First-principles data

We ran r²SCAN+SOC on AuInRhY (space group Pmmm) and found that its mean atomic volume is 19.6 Å^3/atom.
When BaHfAs2O8 (space group C2/m) is calculated with HSE, the computed band-gap energy is 6.09 eV.
When CaGa₂O₄ (space group P2₁/m) is calculated with GGA-PBEsol, the bulk modulus B0 is 143 GPa.
When B₂FeLa₂NiRh₄ (space group I4/mmm) is calculated with SevenNet-l3i5 (machine-learned potential), the polycrystalline shear modulus in the Voigt-Reuss-Hill approximation is 29.36 GPa, the E_Hill is 82.30 GPa, the stiffness matrix element C11 is 171.0 GPa, the stiffness matrix element C12 is 143.8 GPa, the stiffness matrix element C13 is 102.9 GPa and the stiffness matrix element C33 is 211.0 GPa.
When TiW₃ (space group P4/mmm) is calculated with SOGGA, the density of states within about 0.2 eV of the Fermi energy is 0.693 states/eV per atom and the mean carrier speed at the Fermi energy is 6.011 10⁵ m/s.
We ran r²SCAN on MgCu2SiS2Te2 (space group C2) and found that its εs is 9.9.
When CuO₃Sr₂ (space group Immm) is calculated with r²SCAN (remark: without LO-TO splitting), the maximum zone-center phonon frequency (no LO-TO splitting) is 528 cm-1.
We ran SevenNet-l3i5 (machine-learned potential) on ClGdTe (space group P4/nmm) and found that its stiffness matrix element C44 is 18.69 GPa, its isotropic Poisson ratio (VRH) is 0.340, its polycrystalline longitudinal sound velocity is 3.627 km/s, its transverse acoustic velocity vT in polycrystalline form is 1.788 km/s and its Debye temperature ΘD from the average sound velocity is 200.4 K.